Calculated properties

We ran rev-vdW-DF2 on SiH adsorbed on the (131) surface of C54-phase TiSi2 with mixed Si/Ti termination (lattice parameters a < b < c) and found that its shortest silicon-silicon bond from adsorbate to surface is 2.41 Å, its nearest-neighbour Si_ads–Ti_surf distance is 2.75 Å, its nearest-neighbour H_ads–Ti_surf distance is 2.01 Å and its d(Si–H) in the adsorbate is 1.63 Å.

When SiHCl2 adsorbed on the Ni/Si termination of NiSi(111) is calculated with rev-vdW-DF2, the shortest silicon-silicon bond from adsorbate to surface is 2.35 Å, the max. Cl-Si bond length (adsorbate) is 2.08 Å and the d(Si–H) in the adsorbate is 1.49 Å.